Calculated properties

According to r²SCAN+rVV10, Ni_{Pd} in BaCa3Pd intermetallic (Pm-3m, cubic) (1 of 8 replaced) has a substitution energy E_sub of 1.53 eV.
At the r²SCAN level, the (11-20) surface of AgF2H (R-3m) (5.5 Å film) shows an electron affinity of 3.56 eV.
According to PET-MAD-S 1.6 (machine-learned potential), the tantalum sulfide Ta2S (P4/nmm, tetragonal) (remark: doubtful: it includes the strain energy of another functional's geometry) has a formation enthalpy of -0.70 eV per atom.
At the HSE level, Ba2 O3 S3 Sn2 (Fmmm, orthorhombic) (remark: doubtful: it includes the strain energy of another functional's geometry) shows an energy relative to the composition-weighted average of BaSnO3 and BaSnS3 in their Pm-3m forms of 146.1 meV/atom.
At the AM05 level, Si_{i}⁰ in lanthanum platinum silicide La3Pt2Si4 (C2/m, monoclinic) (27-atom simulation cell) shows a mean density of states in a window of roughly ±0.4 eV centred on EF of 0.559 states/eV per atom.
According to r²SCAN, Nb_{Te}⁰ in Nb1 Rb3 Se3 Te1 (R3m, rhombohedral) (32-atom supercell, elemental reference states) has a defect formation enthalpy ΔHf of 7.27 eV.
At the r²SCAN+SOC level, v_{Sn}⁰ (site 1 of 3) in La2Pt3IrSn4 intermetallic (C222, orthorhombic) (30-atom supercell, elemental reference states) (remark: doubtful: it includes the strain energy of another functional's geometry) shows a defect formation enthalpy ΔHf of 2.03 eV.
According to HSE, the (110) surface of In3As2Sb (Cmc21) (4.3 Å film) has an IP of 5.57 eV.
At the vdW-DF3-opt2 level, aluminum niobate (AlNbO4) (C2/c, monoclinic) shows a V/N of 9.6 Å³ per atom.
According to r²SCAN, As_{S}⁰ (site 1 of 2) in As2 Bi1 S3 Y6 (P-1, triclinic) (36-atom simulation cell) has a mean density of states in a window of roughly ±0.4 eV centred on EF of 0.308 states/eV per atom.
According to GGA-PBEsol, the (001) facet of cesium vanadium fluoride Cs2VF4 (I4/mmm, tetragonal) (d_slab = 21.9 Å) (remark: not the ground state) has a surface formation energy of 0.08 J/m2.
According to r²SCAN+SOC, W3AgRh8 intermetallic (P1, triclinic) (two widely spaced dopants) (remark: doubtful: it includes the strain energy of another functional's geometry) has a pair association energy (negative favors association) of 0.013 eV.
According to HISS, Ga6 P5 Sb1(010) surface (Cm, monoclinic) (d_slab = 17.6 Å) has a calculated bandgap energy of 1.18 eV.
According to LDA, the (11-20) facet of lithium tantalum oxide LiTaO2 (P63/mmc, hexagonal) (d_slab = 7.2 Å) has an IP of 3.12 eV.
According to r²SCAN+D3(BJ), Al_{Ga} in ZrAuGaSn intermetallic (Pmmm, orthorhombic) (1 of 8 replaced) has a substitution energy E_sub of -0.08 eV.
At the GGA-PBEsol level, O_{i}⁰ in zinc oxide (ZnO) (P3m1, trigonal) (supercell of 30 atoms, under oxygen-rich conditions) shows a defect formation enthalpy ΔHf of 1.76 eV.